Calculated properties

[optB88-vdW//rev-vdW-DF2] reaction NiCp(NO)* → Ni(cyclo[CCHCHCHCH])(NO)* + H* on Si-terminated NiSi2(111) precovered with 7.8 Cl per nm², cell cross-section 1.15 nm^2 (remark: the same calculation in rev-vdW-DF2 missed its lab check on clean surfaces' barriers; an adsorbed state may be short-lived; the surface itself rearranges; the layer rearranges into a higher form than its reference, and a lower one may exist): E_TS − E_IS, with the adsorbed reactant as initial state = 2.35 eV
[optB88-vdW//rev-vdW-DF2] reaction Ir(C2H4)2(Cp)* → Ir(C2H4)2* + (Cp)* on Ir(111) precovered with 7.4 O per nm², cell cross-section 1.61 nm^2 (remark: the same calculation in rev-vdW-DF2 missed its lab check on clean surfaces' barriers; the barrier may be far too high, as the path may not begin at the reactant's lowest pose; DFT didn't follow the whole path): E_TS − E_IS, with the adsorbed reactant as initial state = 1.52 eV